crystal  symmetry  system  method  ionization potential [eV]
Hf$_2$SnS$_6$  -  two-dimensional crystal  r2SCAN  6.84
magnesium telluride  Fm-3m, no. 225  (110) face, slab thickness = 4.2 Å  r2SCAN  5.18